DFT results

| Crystal | Symmetry | Case | Method | Ionization potential (IP) [eV] |
|---|---|---|---|---|
| scheelite-type CaMoO4 | I41/a | (001) surface, 5.7 Å film | r²SCAN+rVV10 | 7.68 |